Computed values

Within PBEsol, CdPtW (space group P4/nmm, tetragonal) (remark: without LO-TO splitting) is found to have a highest optical phonon frequency at Γ of 216 cm^-1.
GaNaFr2Cl5F (space group I4mm, tetragonal) (+1.8% shear deformation between [110] and [001]) was studied in PBEsol (remark: without LO-TO splitting), where its highest optical phonon frequency at Γ equals 441 cm^-1.
NiRh3Ca2 (space group R-3m, rhombohedral) (uniaxial strain ∥ [1-100]: +2%, transverse dimensions constant) was studied in PBEsol (remark: without LO-TO splitting), where its highest optical phonon frequency at Γ equals 255 cm^-1.
Within r2SCAN, ordered In0.5Al0.5As0.75Sb0.25 (space group R3m, rhombohedral) (remark: without LO-TO splitting) is found to have a highest optical phonon frequency at Γ of 361 cm^-1.
AlLaTe2 (space group Pm, monoclinic) was studied in HSE06 (remark: without LO-TO splitting), where its highest optical phonon frequency at Γ equals 286 cm^-1.
Within r2SCAN, MgCd2ZnSe4 (space group Pm) (at 0.5 GPa) (remark: without LO-TO splitting) is found to have a highest optical phonon frequency at Γ of 282 cm^-1.
Within r2SCAN, magnesium selenide (MgSe) (space group P42/mnm, tetragonal) (+3.38% shear deformation between [001] and [110]) (remark: without LO-TO splitting) is found to have a highest optical phonon frequency at Γ of 316 cm^-1.
CdZn2Se2Te (space group P3m1) was studied in PET-OMAD-S (machine-learned potential) (remark: without LO-TO splitting), where its highest optical phonon frequency at Γ equals 213 cm^-1.
GaFeMn (space group I4mm, tetragonal) was studied in PET-OMat-S (machine-learned potential) (remark: without LO-TO splitting), where its highest optical phonon frequency at Γ equals 254 cm^-1.
InTeS (space group Cmcm, orthorhombic) was studied in r2SCAN (remark: without LO-TO splitting), where its highest optical phonon frequency at Γ equals 247 cm^-1.
Within PBEsol+U, gallium orthovanadate (GaVO4) (space group F-43m, cubic) (remark: without LO-TO splitting) is found to have a highest optical phonon frequency at Γ of 1013 cm^-1.
Al2TeSe4 (space group I4/m, tetragonal) (+2% biaxial strain parallel to (001)) was studied in r2SCAN (remark: without LO-TO splitting), where its highest optical phonon frequency at Γ equals 421 cm^-1.